Crystal & Space group & System & Functional & Remark & Surface energy γ [J/m2] \\
\hline
Mo1 Nb1 P3 Ta1 (010) & Amm2 & 9.8 Å slab & HSE & doubtful: it includes the strain energy of another functional's geometry & 2.69 \\
RbVCl6 & C2/m & (010) surface, 17.2 Å film & GGA-PBEsol & - & 0.04 \\